Computed values

When Y$_{2}$NBi (P4/nmm, #129) (+2.25% shear strain between [100] and [001]) is calculated with DFT-PBEsol, the N(E) within ~0.2 eV of E$_{F}$ is 0.117 states/eV per atom, the energy relative to the unstrained structure is 0.768 meV/atom and the shearing stress is 0.479 GPa.

We ran r2SCAN+rVV10 on Sc5RuPd4 (P4/mmm) and found that its N(E) within ~0.2 eV of E$_{F}$ is 0.478 states/eV per atom.

We ran DFT (r2SCAN) on PdZn$_{8}$ (I4/mmm, #139) and found that its N(E) within ~0.2 eV of E$_{F}$ is 0.225 states/eV per atom.

We ran DFT-PBEsol on Hg2Pt2Ga (Immm) and found that its N(E) within ~0.2 eV of E$_{F}$ is 0.350 states/eV per atom.

When LuCuO3 (Pm-3m) is calculated with TM, the N(E) within ~0.2 eV of E$_{F}$ is 0.203 states/eV per atom.

When RuPd$_{3}$GeSi$_{3}$ (R3, #146) is calculated with DFT-PBEsol, the N(E) within ~0.2 eV of E$_{F}$ is 0.434 states/eV per atom.

When NiAuPd$_{3}$In (P$\bar{6}$m2, #187) is calculated with DFT (LDA), the N(E) within ~0.2 eV of E$_{F}$ is 0.517 states/eV per atom.

We ran OFR2 on TaRu$_{4}$NiAl$_{2}$ (R$\bar{3}$m, #166) and found that its N(E) within ~0.2 eV of E$_{F}$ is 0.531 states/eV per atom.

When WC-type NbN (P-6m2) (+1.5% shear strain between [1-100] and [0001]) is calculated with HSE12, the N(E) within ~0.2 eV of E$_{F}$ is 0.021 states/eV per atom.

When ordered Hf$_{1.5}$Ti$_{0.5}$CrSi$_{2}$ (Amm2, #38) is calculated with HSEsol+SOC, the N(E) within ~0.2 eV of E$_{F}$ is 0.245 states/eV per atom.

We ran DFT-PBEsol on VPdCoNi (Pmmm, #47) and found that its N(E) within ~0.2 eV of E$_{F}$ is 0.917 states/eV per atom, its ⟨v$_{F}$⟩ is 1.801 10⁵ m/s, its Voigt–Reuss–Hill shear modulus is 123.5 GPa, its aggregate Young's modulus Y (VRH) is 317.1 GPa, its Poisson's ratio (Hill) is 0.283 and its speed of sound (longitudinal, polycrystalline) is 6.495 km s⁻¹.

We ran rev-vdW-DF2 on HfZr$_{2}$Se$_{3}$Te$_{2}$S (Cm, #8) and found that its N(E) within ~0.2 eV of E$_{F}$ is 0.182 states/eV per atom.